1. H<sub>3</sub>PO<sub>4</sub>-aided aqueous reaction of water with the SiO<sub>2</sub> model cluster Si(OSiH<sub>3</sub>)<sub>2</sub>F-OSiH<sub>3</sub> that breaks the Si–O bond, 3 further explicit waters, etchant at 1 mol/L, associative path: ωB97M-V/C-PCM//B3LYP-D4 (remark: this method missed its lab check) Gibbs energy barrier at 25 °C (largest rise from the reactants or any minimum reached first) 77.4 kJ/mol, log10 of the Eyring rate per bond in s⁻¹ (25 °C, 1 mol/L of etchant) -0.8